Calculated properties

Calculations on Si$_2$H$_6$ adsorbed on the Ru(0001) surface with 1.9 preadsorbed acetylacetonate ligands per nm² (1.59 nm² cell, acac: acetylacetonate) with RPBE//rev-vdW-DF2 (remark: the same calculation in rev-vdW-DF2 missed its lab check on clean surfaces; an adsorbate has partly split; it may split as it lands) yield an adsorption energy (negative if bound) of -3.16 eV.
Calculations on CH$_3$ adsorbate on the (101) surface of α-cristobalite SiO$_2$ bearing 2.4 Me3SiO– and 2.4 OH groups per nm² (non-dissociative adsorption, θ = 0.61 nm⁻²) with ωB97M-V//r2SCAN+rVV10 (remark: not checked against measurements; distant slab atoms move, so it may depend on the cell's size; one of several forms of this termination; at best metastable, as a reacted form is lower in r2SCAN+rVV10) yield an adsorption energy (negative if bound) of -0.27 eV.
With ωB97M-V//r2SCAN+rVV10, we obtain for imidazole adsorbed on hydroxylated monoclinic HfO2(-111), with 2.3 terminal OH and 2.3 bridging OH per nm² (coverage 0.76 per nm², intact) (remark: not checked against measurements) an adsorption energy (negative if bound) of -1.71 eV.
With rev-vdW-DF2//r2SCAN+rVV10, we obtain for adsorbed GeH$_4$ on Si(110):H with every surface Si site bearing one H (non-dissociative adsorption, θ = 0.80 nm⁻²) (remark: not checked against measurements) an adsorption energy (negative if bound) of -0.15 eV.
Calculations on SO$_2$Cl$_2$ bound to hydroxylated α-Al$_2$O$_3$(0001), areal density of bridging OH 15.3/nm² (non-dissociative adsorption, θ = 0.73 nm⁻²) with HSE06-D3//r2SCAN+rVV10 (remark: not checked against measurements) yield an adsorption energy (negative if bound) of -0.57 eV.
With RPBE//rev-vdW-DF2, we obtain for adsorbed MoBr$_4$ on Mo(321) (remark: the same calculation in rev-vdW-DF2 missed its lab check) an adsorption energy (negative if bound) of -4.36 eV and a formation energy (against Mo(s), HBr(g) and H2(g)) of -5.40 eV.
Calculations on CO2 adsorbed on Rh(211) with r2SCAN+rVV10//rev-vdW-DF2 (remark: the same calculation in rev-vdW-DF2 missed its lab check; the slab's lower magnetic state isn't used) yield an adsorption energy (negative if bound) of -1.05 eV and a formation energy (against H2O(g), CH4(g) and H2(g)) of 1.28 eV.